DFT results

DFT (PBEsol) run on Ag3Pt2, thin (110)-oriented layer, approximately 9 Å thick, {210} in cubic notation, with copper replacing the outermost silver finished: vacuum work function = 5.01 eV
HSE12s run on Ni8Sb in I4/mmm, (110) surface, 10.6 Å film (remark: doubtful: it includes the strain energy of another functional's geometry) finished: E_surf = 0.35 J/m²
DFT (r2SCAN) run on (001) SnAg8 surface in I4/mmm, thickness t = 6.1 Å finished: vacuum work function = 4.13 eV
DFT (PBEsol) run on RuMnTiSi in F-43m finished: DOS near EF (about ±0.4 eV) = 0.838 states/eV per atom, electron spin polarization in an energy window around EF = -51.05 %, maximum spin magnetic moment on a single atom = 0.843 Bohr magnetons
EAM (force field) run on MoW2Ta in F-43m finished: volume = 16.3 Å3/atom
MGGAC run on Al8Pd2Ce in C2/m finished: computed band gap = 0.00 eV
DFT (r2SCAN) run on Ga2V6C in I4/mmm, neutral v_{V} center (14-fold site), simulation box of 36 atoms (remark: doubtful: the result may have an error that comes from the set-up or the analysis) finished: average nearest-neighbor outward relaxation at the defect site = -0.168 Å
DFT (r2SCAN) run on Ta3S5 in P1, Cl_{S} center (site 10 of 10), 10% Cl doping finished: net spin magnetisation per cell = 1.023 Bohr magnetons, maximum spin magnetic moment on a single atom = 0.585 Bohr magnetons
DFT (r2SCAN) run on (100) Au3Rb5O2 surface in Pbam, thickness t = 7.3 Å finished: E_surf = 0.30 J/m²
DFT (r2SCAN) run on Rh2Pd7 in P-31m, (10-10) surface, 12.3 Å film finished: mean distance to the closest neighbouring atom = 2.659 Å, extent of the slab's atomic coordinates along the surface normal = 10.95 Å, separation of the closest pair of atoms = 2.509 Å
r2SCAN+SOC run on SrRhGa3 in I4mm, (100) surface, 6.5 Å film finished: computed band gap = 0.00 eV
hybrid DFT (HSE06) run on Ni6Ti5Mg in C2/m, neutral Mg_{Ti} center (site 3 of 3), 24-atom simulation cell, with respect to the elemental phases (remark: doubtful: it includes the strain energy of another functional's geometry) finished: ΔEf = -0.31 eV
DFT (PBEsol) run on Rh3NiMo4Ti8 in Pm-3m finished: DOS near EF (about ±0.4 eV) = 0.729 states/eV per atom, enthalpy of mixing ΔH_mix from the Fm-3m end members Ti2MoNi and Ti2MoRh = -3.917 meV per atom
DFT (PBEsol) run on ScMn2Al5 in I4/mmm, (100) surface, 3.9 Å film finished: E_surf = 1.85 J/m²
PET-OMat-S (machine-learned potential) run on Cu3AsS4 in P-43m, B substituting for Cu, 1 in 12 finished: ΔE_sub = 0.01 eV
r2SCAN+D3(BJ)-ATM run on AuRuNb in Cmcm finished: DOS near EF (about ±0.4 eV) = 0.499 states/eV per atom